With r2SCAN+rVV10 with HSE06 band edges, we obtain for Al<sub>Ge</sub> in stannite CdCu<sub>2</sub>GeTe<sub>4</sub> an E(0/-) - E<sub>VBM</sub> of 0.04 eV and an E<sub>CBM</sub> - E(0/-) of 0.65 eV.
Calculations on a NNb(1 0 3) slab in No. 109 (terminated by N over NNb, from the bulk band edges) with HSE06 yield a conduction band minimum below the vacuum level of 3.18 eV.
Calculations on Al<sub>Mg</sub> in CaMg<sub>3</sub>N<sub>4</sub>Si in No. 88 (site (0.03, 0.09, 0.56), multiplicity 16, Wyckoff letter f) with HSE06 yield an E(+/0) - E<sub>VBM</sub> of 3.54 eV, an E<sub>CBM</sub> - E(+/0) of 0.17 eV, an E(0/-) - E<sub>VBM</sub> of 3.69 eV and an E<sub>CBM</sub> - E(0/-) of 0.01 eV.
Calculations on Br<sub>8</sub>Ga<sub>2</sub>NaPa in No. 10 with r2SCAN+rVV10 yield a hull distance of 111 meV atom⁻¹, an atomisation energy per atom of 3.38 eV atom⁻¹, a crystallographic density D<sub>x</sub> of 4.22 g cm⁻³ and a spin-orbit-corrected formation energy per atom of -1.227 eV atom⁻¹.
Calculations on the (Mg<sub>Hf</sub>–V<sub>O</sub>) defect complex in ordered Hf<sub>0.5</sub>Zr<sub>0.5</sub>O<sub>2</sub> in No. 7 (alloy with ordered site occupancy) with HSE06 yield a metastable E(+/0) - E<sub>VBM</sub> of 0.71 eV, a metastable E<sub>CBM</sub> - E(+/0) of 4.87 eV, a metastable E(3-/4-) - E<sub>VBM</sub> of 5.30 eV and a metastable E<sub>CBM</sub> - E(3-/4-) of 0.28 eV.
Calculations on an As<sub>2</sub>O<sub>12</sub>S<sub>3</sub>(0 1 0) slab in No. 14 (terminated by O (out of AsO<sub>3</sub>) over SO (out of SO<sub>4</sub>), O (out of SO<sub>3</sub>), AsO<sub>2</sub> (out of AsO<sub>3</sub>), a half layer of As<sub>2</sub>O<sub>2</sub>, O (out of AsO<sub>3</sub>), SO, SO<sub>2</sub> (out of SO<sub>3</sub>), 3 O (out of SO<sub>4</sub>), SO<sub>4</sub>, SO<sub>3</sub>, SO, AsO<sub>2</sub> (out of AsO<sub>3</sub>) and As<sub>2</sub>O<sub>2</sub>, from the bulk band edges) with HSE06 yield an ionisation energy of 9.52 eV.
Calculations on a C<sub>2</sub>MgMnO<sub>6</sub>(01-12) slab in No. 148 (terminated by a half layer of C<sub>2</sub>O<sub>2</sub> over 2 O) with r2SCAN+U yield an outward displacement of the outermost O atoms relative to the slab centre of -0.22 angstrom and an outward displacement of the outermost C atoms relative to the slab centre of -0.60 angstrom.
With r2SCAN with HSE06 band edges, we obtain for Co<sub>Mg</sub> in MgO an emission bandwidth at 300 K for hole capture by a center of charge -1 of 0.76 eV.
Calculations on N on S's site in Cu2CdSnSe2S2 in C2 with r2SCAN with HSE06 band edges yield a number of unpaired spins in charge state 0 of 1 and a number of unpaired spins in charge state -1 of 0.00.
With r2SCAN, we obtain for a Co<sub>8</sub>Ge(3 0 1) slab in No. 139 (terminated by Co<sub>8</sub>Ge over Co<sub>8</sub>Ge) a tensile surface stress τ averaged over in-plane directions of 3.4 N/m.
Calculations on N<sub>5</sub>Ta<sub>4</sub> in No. 87 with r2SCAN yield an atomic volume of 11.2 Å³ per atom.
With r2SCAN with HSE06 band edges, we obtain for Mg<sub>Si</sub> in 4H-CSi (Wyckoff position 2a at (0, 0, 0), chemical potentials most favourable to the defect) (remark: further charges may be stable) a formation energy with the Fermi level at midgap of 3.07 eV.
Calculations on P<sub>Al</sub> in zinc blende AlP in No. 216 with r2SCAN with HSE06 band edges yield a ZPL position for hole capture by a center of charge +1 of 1.19 eV, a lattice relaxation energy for hole capture by the +1 charge state of 0.30 eV, a mean phonon energy E<sub>ph</sub> for capture of a hole by the +1 charge state of 42 meV, a lower-bound estimate of the Huang–Rhys parameter S for hole trapping in charge state +1 of 7.1, a crossing-point barrier for nonradiative multiphonon hole capture by the center in charge state +1 of 0.65 eV and a peak photon energy emitted if hole capture by the +1 charge state is radiative of 0.88 eV.
Calculations on Si<sub>B</sub> in wurtzite BP with HSE06 yield an E(+/0) - E<sub>VBM</sub> of 1.65 eV and an E<sub>CBM</sub> - E(+/0) of 0.06 eV.
Calculations on a dilute Te solute in NiB in Cmcm with r2SCAN (remark: it replaces B) yield a dissolution energy at saturation of 7.34 eV and a solute misfit volume of 21.1 Å³ per solute atom.
Calculations on the (010) surface of YMg5Rh6 in Cmmm (ending in Mg2Rh2 over YMgRh2) with r2SCAN yield a tensile surface stress τ averaged over in-plane directions of 1.2 N/m.
Calculations on a random alloy of CoRhMnSn in Fm-3m with r2SCAN yield an atomic volume of 14.4 Å³ per atom.
Calculations on Cl<sub>O</sub> in Mo<sub>2</sub>O<sub>7</sub>Zn in No. 4 (2a (0.25, 0.79, 0.41)) with HSE06 yield an E(+/0) - E<sub>VBM</sub> of 3.25 eV, an E<sub>CBM</sub> - E(+/0) of 1.60 eV, an E(0/-) - E<sub>VBM</sub> of 4.76 eV and an E<sub>CBM</sub> - E(0/-) of 0.09 eV.
Calculations on Ba<sub>Rb</sub> in NbO<sub>3</sub>Rb in No. 99 with HSE06 yield an E(+/0) - E<sub>VBM</sub> of 3.05 eV and an E<sub>CBM</sub> - E(+/0) of 0.01 eV.
With r2SCAN+rVV10, we obtain for AuBa<sub>2</sub>Cu in No. 160 a N(E<sub>F</sub>) with SOC of 0.52 per eV per atom.
Calculations on a LaMg<sub>4</sub>Pd(1 0 0) slab in No. 51 (terminated by Mg over Mg and Mg and, on the other side, terminated by LaMgPd over Mg) with r2SCAN yield a surface energy averaged over both terminations of 0.98 J m⁻² and a mean direction-averaged surface stress (tensile positive) of 0.6 N/m.
With r2SCAN+rVV10 with HSE06 band edges, we obtain for Co on Mg's site in zinc-blende MgSe in F-43m (in the growth that favours it most) (remark: further charges may be stable) a defect formation energy ΔH<sub>D</sub>,q (q = +2, E<sub>F</sub> = E<sub>V</sub>) of 0.17 eV, a defect formation energy ΔH<sub>D</sub>,q (q = +1, E<sub>F</sub> = E<sub>V</sub>) of -0.13 eV, a defect formation energy ΔH<sub>D</sub>,q (q = 0, E<sub>F</sub> = E<sub>V</sub>) of 0.34 eV and a defect formation energy ΔH<sub>D</sub>,q (q = -1, E<sub>F</sub> = E<sub>V</sub>) of 3.56 eV.
Calculations on a neutral In vacancy in IrIn2 in Fddd (site 16g at 0.12 0.12 0.54, In-rich) with r2SCAN yield an unrelaxed defect formation energy of 2.06 eV and a total magnetic moment change ΔM of 0.0 μB.
With r2SCAN, we obtain for the (011) surface of Ba3Ga3Si in Imm2 (ending in Ba over Ba, Ga and Ga) a vacuum work function of 2.30 eV.